Simulation summary

hybrid DFT (HSE06) gives Sc2C in R-3m (on the lattice of Y2C) a density of states N(E) averaged over approximately EF ± 0.2 eV of 0.700 states/eV per atom and an avg. Fermi velocity vF of 2.866 10⁵ m/s. hybrid DFT (HSE06) predicts that intermetallic V7Cr in I4/mmm has a density of states N(E) averaged over approximately EF ± 0.2 eV of 1.177 states/eV per atom. DFT (PBEsol) predicts that intermetallic Hf2NbAl in P4/mmm has a density of states N(E) averaged over approximately EF ± 0.2 eV of 1.183 states/eV per atom, an avg. Fermi velocity vF of 2.743 10⁵ m/s, a shear modulus (VRH average) of 49.26 GPa, an isotropic Young's modulus in the Voigt–Reuss–Hill (VRH) scheme of 131.2 GPa, a C11 of 172.2 GPa and a C12 of 104.5 GPa. LAK predicts that intermetallic MnRh2Al in Fm-3m has a density of states N(E) averaged over approximately EF ± 0.2 eV of 0.495 states/eV per atom, an avg. Fermi velocity vF of 4.161 10⁵ m/s, a spin polarization P close to the Fermi level of 46.13 % and a largest on-site spin moment of 3.915 μB. BEEF-vdW predicts that YScCS in P-3m1 has a density of states N(E) averaged over approximately EF ± 0.2 eV of 0.039 states/eV per atom. HSE12+SOC predicts that PtTe2 in P-3m1 (-1% uniaxial strain along [11-20]) has a density of states N(E) averaged over approximately EF ± 0.2 eV of 0.288 states/eV per atom, an avg. Fermi velocity vF of 4.808 10⁵ m/s, an E(ε) − E(0) of 0.750 meV atom⁻¹ and an axial stress under uniaxial loading (tensile positive) of -1.047 GPa. DFT (r2SCAN) predicts that NbAl2 in Cmmm has a density of states N(E) averaged over approximately EF ± 0.2 eV of 0.396 states/eV per atom. MS2 predicts that Pd in Fm-3m has a density of states N(E) averaged over approximately EF ± 0.2 eV of 2.087 states/eV per atom and an avg. Fermi velocity vF of 2.997 10⁵ m/s. DFT (PBEsol) predicts that Zn2SnPbSb4 (zinc tin lead antimonide) in I-4 (pressurized to 1.5 GPa) has a density of states N(E) averaged over approximately EF ± 0.2 eV of 0.085 states/eV per atom. DFT (PBEsol) gives Ba2As in I4/mmm a density of states N(E) averaged over approximately EF ± 0.2 eV of 0.619 states/eV per atom. DFT (LDA) predicts that L12 FePd3 ((110) in-plane biaxial strain of +3%) has a density of states N(E) averaged over approximately EF ± 0.2 eV of 1.142 states/eV per atom, an avg. Fermi velocity vF of 2.607 10⁵ m/s, a spin polarization P close to the Fermi level of -54.59 %, a largest on-site spin moment of 3.149 μB, an E(ε) − E(0) of 26.53 meV atom⁻¹ and an average of the two in-plane principal stresses (tension taken as positive) of 10.24 GPa. Experimentally, unstrained FePd3 (Cu3Au type, Pm-3m) has an ordered moment of 2.86 μB (for Fe). DFT (r2SCAN) gives intermetallic Ru2NiAl3 in P4/mmm a density of states N(E) averaged over approximately EF ± 0.2 eV of 0.530 states/eV per atom. BEEF-vdW gives PtNi2Ge3 (platinum nickel germanide) in P4/mmm a density of states N(E) averaged over approximately EF ± 0.2 eV of 0.558 states/eV per atom. r²SCAN+D3(BJ) gives K3ZnF6 (potassium zinc fluoride) in P-1 (+3% biaxial (001) strain at constant perpendicular cell length) (remark: doubtful: a missing or small moment may come from starting with too little spin, or none) a density of states N(E) averaged over approximately EF ± 0.2 eV of 1.029 states/eV per atom. mBEEF predicts that intermetallic Ta6NiPt3 in Amm2 ((100) in-plane biaxial strain of +1.5%) has a density of states N(E) averaged over approximately EF ± 0.2 eV of 0.741 states/eV per atom, an E(ε) − E(0) of 8.700 meV atom⁻¹ and an average of the two in-plane principal stresses (tension taken as positive) of 5.640 GPa. DFT (PBEsol) gives PtPbBiO6 (platinum lead bismuth oxide) in P312 ((0001) in-plane biaxial strain of -1.2%) a density of states N(E) averaged over approximately EF ± 0.2 eV of 0.342 states/eV per atom, an E(ε) − E(0) of 2.623 meV atom⁻¹ and an average of the two in-plane principal stresses (tension taken as positive) of -2.540 GPa.